Computed values

Q: What does CCSD(T)//ωB97X-D3(BJ) give for the gas-phase dissociative electron attachment e⁻ + SnMe(OH) → Sn(OH) + CH3⁻ (remark: not checked against measurements)?
A: The thermochemical threshold energy at 0 K is 2.42 eV.

Task: estimate the HSE06 result for C on N's site next to C on Si's site in beta-Si3N4 (P63/m) (charge +2, spin 1/2, on the N site with 3 Si at a mean 1.73 Å, about Cs symmetry, nucleus: Si with 4 N at 1.71 to 1.80 Å, 4.1 Å from the atom with the most spin, mean of 2 alike) (remark: the isotropic part lacks core polarization).
Answer: isotropic ²⁹Si hyperfine coupling a -10.4 MHz and axial ²⁹Si hyperfine coupling b (A∥ = a + 2b) -1.29 MHz